Simulation summary

DFT (LDA) run on L12 MnNi3, +1.6% (001) biaxial strain, out-of-plane dimension fixed finished: net magnetic moment μ = 1.11 μ_B/atom; vs experiment: unstrained MnNi3 (Cu3Au type (L1_2), Pm-3m): saturation moment per atom = 1.02 μB
DFT-PBEsol run on GaNiPt2 (P4/mmm), +6.75% shear, axes [001] and [100] finished: net magnetic moment μ = 0.00 μ_B/atom